Calculations on BeAg2GeSe4 (I-4) with AM05 yield an enthalpy of formation of -0.32 eV/atom.
With HSE12s, we obtain for MgZr2Rh (No. 99) a near-Fermi-level density of states (DOS, window half-width ≈ 0.2 eV) of 0.408 states/eV per atom and a ⟨vF⟩ of 4.673 10⁵ m/s.
Calculations on HfSnO4 (No. 47) with GGA-PBEsol (remark: without LO-TO splitting) yield a highest optical phonon frequency at Γ of 780 cm⁻¹.
Calculations on Cd4Zn3S5Te2 (No. 160) (ε_biax = -0.5% in the (0001) plane) with PET-OMat-S+D3(BJ) (machine-learned potential) (remark: without LO-TO splitting) yield a highest optical phonon frequency at Γ of 321 cm⁻¹.
With r2SCAN+D3(BJ)-ATM, we obtain for CuInSn (No. 216) a V/N of 21.0 Å³ per atom.
With GGA-PBEsol, we obtain for MoF2Cl2 (No. 13) (under an applied pressure of 4.5 GPa) a magnetization M of 0.07 μB per atom.
With MACE-MPA-0 (machine-learned potential), we obtain for CsBe4P3 (No. 123) (remark: without LO-TO splitting) a highest optical phonon frequency at Γ of 601 cm⁻¹.
Calculations on vacancy-ordered double perovskite Cs2TiCl6 with r²SCAN yield an ε∞ (isotropic average) of 3.006, a zero-frequency electronic refractive index (directional average) of 1.734 and a Δn (ne − no) of 0.000.
Calculations on Au2TeS3 (No. 9) with mBEEF (remark: doubtful) yield an electron effective mass m* of 0.64 m_0.
With r²SCAN, we obtain for Al3SbTe2 (Immm) a D_calc of 5.203 g/cc, a mean nearest-neighbour distance of 2.861 angstrom, a lattice parameter a of 4.117 angstrom, a length of lattice vector b of 5.772 angstrom, a c of 12.30 angstrom and an average of the 6 shortest interatomic distances from the Al site of 2.900 angstrom.
With HSE06+D3(BJ), we obtain for NbTi2Se6 (R-3) a near-Fermi-level density of states (DOS, window half-width ≈ 0.2 eV) of 0.337 states/eV per atom.
With HSE, we obtain for Zn4SnGe3N8 (P1) a max. Γ phonon freq. (computed cell) of 781.5 cm⁻¹ and an excess enthalpy over a mechanical mixture of Pna21 ZnGeN2 and Pna21 ZnSnN2 of 10.99 meV/atom.